DFT results

compound  system  functional  remark  result
a shorted capacitor of polar (Pca21) Hf0.5Zr0.5O2 (001) between Mo(110) electrodes  8 cation planes thick, ordered alloy, bcc Mo strained to fit the film, abrupt single-domain model, polarization counted from cubic fluorite, with Sr in place of all the outermost cations and 1 O removed for each outermost cation at its top interface, at the top electrode  r²SCAN+rVV10  this method missed its lab check; includes any change in the interface's bonding  ΔΦ_B for electrons (P away from electrode − P toward electrode) -0.32 eV; effective electrode screening length (λ_eff) -0.026 Å
w-AlN(0001) capacitor (Pt(111) electrodes, shorted, V = 0)  8 cation planes thick, fcc Pt strained to fit the film, abrupt single-domain model, with 2/3 N added for each outermost cation at its top interface, at the top electrode  r²SCAN+rVV10  this method missed its lab check; an electrode reconstructed; includes any change in the interface's bonding  ΔΦ_B for electrons (P away from electrode − P toward electrode) 0.48 eV; effective electrode screening length (λ_eff) 0.016 Å
a shorted capacitor of polar (Pca21) ZrO2 (111) between Ru(0001) electrodes  6 cation planes thick, hcp Ru strained to fit the film, abrupt single-domain model, polarization counted from cubic fluorite, with 1/2 N added for each outermost cation at its top interface, at the bottom electrode  RPBE on r²SCAN+rVV10 geometries  the same calculation in r2SCAN+rVV10 missed its lab check; includes any change in the interface's bonding  ΔΦ_B for electrons (P away from electrode − P toward electrode) -0.17 eV
shorted FeCAP made of (001)-oriented Pca21 HfO₂ and Mo(110) electrodes  8 cation planes thick, bcc Mo strained to fit the film, abrupt single-domain model, polarization counted from cubic fluorite, with 1/2 N added for each outermost cation at its top interface, at the top electrode  TASK on r²SCAN+rVV10 geometries  the same calculation in r2SCAN+rVV10 missed its lab check; includes any change in the interface's bonding  ΔΦ_B for electrons (P away from electrode − P toward electrode) 0.12 eV
shorted thin-film capacitor of wurtzite-structured Zn₀.₆₇Mg₀.₃₃O(0001) with C-terminated TaC(111) as top and bottom electrodes  8-cation-layer film, minority cations ordered in zigzag chains, NaCl-type TaC electrodes strained to the film's lattice, monodomain, sharp interfaces  PBEsol on r²SCAN+rVV10 geometries  the same calculation in r2SCAN+rVV10 missed its lab check; a band edge is near the Fermi level in r2SCAN+rVV10, so carriers may spill into the film; includes any change in the interface's bonding  ΔΦ_B for electrons (P away from electrode − P toward electrode) -1.70 eV
a shorted capacitor of polar (Pca21) Hf0.5Zr0.5O2 (001) between N-ended TiN(111) electrodes  8 cation planes thick, ordered alloy, rock-salt TiN strained to fit the film, abrupt single-domain model, polarization counted from cubic fluorite, with 1 O added for each outermost cation at its top interface, at the top electrode  PBEsol on r²SCAN+rVV10 geometries  the same calculation in r2SCAN+rVV10 missed its lab check; an electrode reconstructed; sensitive to spin; includes any change in the interface's bonding  ΔΦ_B for electrons (P away from electrode − P toward electrode) 1.37 eV
metal-ferroelectric-metal stack of (111)-oriented Pca2_1 Hf₀.₅Zr₀.₅O₂ and Rh(111) electrodes at zero bias  6 cation planes thick, ordered alloy, fcc Rh strained to fit the film, abrupt single-domain model, polarization counted from cubic fluorite, with 1/2 O removed for each outermost cation at its top interface, at the top electrode  TASK on r²SCAN+rVV10 geometries  the same calculation in r2SCAN+rVV10 missed its lab check; includes any change in the interface's bonding  ΔΦ_B for electrons (P away from electrode − P toward electrode) -0.09 eV
a shorted capacitor of wurtzite Ga0.67Sc0.33N (0001) between C-ended TiC(111) electrodes  8 cation planes thick, ordered alloy with zigzag chains of the rarer cation, rock-salt TiC strained to fit the film, single domain  r²SCAN+rVV10  this method missed its lab check; the electrode is strained by up to 6.3%; an electrode reconstructed; an interface reacted; includes any change in the interface's bonding  ΔΦ_B for electrons (P away from electrode − P toward electrode) -0.18 eV; effective electrode screening length (λ_eff) -0.007 Å
a shorted capacitor of wurtzite Al0.75Y0.25N (0001) between Co(0001) electrodes  8 cation planes thick, ordered alloy with zigzag chains of the rarer cation, hcp Co strained to fit the film, abrupt single-domain model  RPBE on r²SCAN+rVV10 geometries  the same calculation in r2SCAN+rVV10 missed its lab check; includes any change in the interface's bonding  ΔΦ_B for electrons (P away from electrode − P toward electrode) -0.25 eV
MFM capacitor at V = 0 (film: Pca21 Hf₀.₅Zr₀.₅O₂ (001), both electrodes: IrO₂ (100) with O termination)  8 cation planes thick, ordered alloy, rutile IrO2 strained to fit the film, abrupt single-domain model, polarization counted from cubic fluorite, with 1/2 N added for each outermost cation at its top interface, at the top electrode  TASK on r²SCAN+rVV10 geometries  the same calculation in r2SCAN+rVV10 missed its lab check; an electrode reconstructed; includes any change in the interface's bonding  ΔΦ_B for electrons (P away from electrode − P toward electrode) 0.26 eV
a shorted capacitor of wurtzite Ga0.67Sc0.33N (0001) between Ag(111) electrodes  8 cation planes thick, ordered alloy with zigzag chains of the rarer cation, fcc Ag strained to fit the film, abrupt single-domain model  RPBE on r²SCAN+rVV10 geometries  the same calculation in r2SCAN+rVV10 missed its lab check; includes any change in the interface's bonding  ΔΦ_B for electrons (P away from electrode − P toward electrode) 0.74 eV
a shorted capacitor of polar (Pca21) Hf0.5Zr0.5O2 (111) between Ir(111) electrodes  10 cation planes thick, ordered alloy, fcc Ir strained to fit the film, abrupt single-domain model, polarization counted from cubic fluorite  r²SCAN+rVV10  this method missed its lab check; includes any change in the interface's bonding  ΔΦ_B for electrons (P away from electrode − P toward electrode) -0.15 eV; effective electrode screening length (λ_eff) -0.020 Å
shorted thin-film capacitor of wurtzite-structured Ga₀.₆₇Sc₀.₃₃N(0001) with Zr-terminated ZrN(111) as top and bottom electrodes  monodomain film with 8 cation planes, chemically ordered with the minority cation in zigzag chains, lattice mismatch taken up by straining the rocksalt ZrN  PBEsol with a finer k-mesh on r²SCAN+rVV10 geometries  the same calculation in r2SCAN+rVV10 missed its lab check; an interface reacted; carriers spilled into the film in r2SCAN+rVV10, so barriers and fields reflect a pinned band edge, not the interface; includes any change in the interface's bonding  ΔΦ_B for electrons (P away from electrode − P toward electrode) -1.10 eV